Computed values

Within PBE+D3, Sn4P3 in R-3m (remark: doubtful) is found to have a density of states within about 0.2 eV of the Fermi level of 0.305 states/eV per atom.
Within WC, the (0 1 0) ordered Mg0.25Zn0.75O surface in Amm2 (thickness t = 4.0 Å) is found to have a work function of 5.63 eV.
A sheet of α-PtO2 in P-3m1 (4 layers) was studied in r²SCAN+D3(BJ), where its hole mass (harmonic mean over directions) equals 1.915 m_e.
The (110) surface of VPtNi in Imm2 (8.7 Å film) was studied in PET-OMat-S (machine-learned potential), where its surface energy equals 2.05 J/m².
Within PBE0+D3(BJ), Na2H6SeSO10 in P1 is found to have a computed widest gap near the Fermi level of 6.814 eV and a computed gap between filled and empty levels of 6.814 eV.
Within GGA-PBE, the (100) surface of Pt3Ni4 in C2/m (10.7 Å film) is found to have a density of states within about 0.2 eV of the Fermi level of 1.654 states/eV per atom, a spin polarisation near the Fermi level of -66.66 % and a largest spin moment on one atom of 0.849 μB.
Within revPBE+D3, the (1 0 0) HgCd2SeTe2 surface in I-4m2 (thickness t = 9.2 Å) is found to have an ionization energy of 5.16 eV.
the (1 1 0) Sc2InN3 surface in I4/mmm (thickness t = 4.5 Å) was studied in vdW-DF-cx (remark: doubtful: it includes the strain energy of another functional's geometry), where its surface energy equals 1.24 J/m².